{"compound": "hydroxylated monoclinic HfO2(-111), with 2.3 terminal OH and 2.3 bridging OH per nm²", "system": "tricarbonyl(2,3-dimethylbutadiene)ruthenium adsorbed, 1.31 nm² cell", "method": "transition-state theory on r2SCAN+rVV10", "remark": "not checked against measurements", "Arrhenius activation energy of molecular desorption at 250 °C [eV]": 1.02, "base-10 logarithm of the Arrhenius A factor for non-dissociative desorption in s⁻¹ at 250 °C": 18.9, "log10 of the molecular desorption rate constant in s⁻¹ at 150 °C": 6.7, "log10 of the molecular desorption rate constant in s⁻¹ at 250 °C": 9.1, "log10 of the molecular desorption rate constant in s⁻¹ at 350 °C": 10.6, "log10 of the molecular desorption rate constant in s⁻¹ at 450 °C": 11.7}